AuPd (Pm-3m, No. 221) / MS2 (remark: doubtful) / D(E) averaged from about 0.4 eV below to about 0.4 eV above EF: 0.633 states/eV per atom